Computed values

Calculations on an H atom (neighbours In at 1.75 Å (which has 4 O), Zn at 1.76 Å (3 O); nearest O at 2.73 and 2.77 Å; H at 2.00 Å) at an O vacancy holding two H (charge 0; as two H on metals; the missing O was bonded to 1 In, 1 Ga and 1 Zn; nearest metals Ga at 2.0 Å, Zn at 2.2 Å, In at 2.2 Å, Ga at 3.0 Å and Zn at 3.7 Å) in low-density non-crystalline InGaZnO₄ (mass density 4.75 g/cm³) with LAK on r²SCAN geometries (remark: such values missed their lab check, which had only other elements; a learned potential made the glass) yield a ²H NMR quadrupolar coupling parameter C_Q of 0.066 MHz and a quadrupolar asymmetry parameter η_Q of 0.47.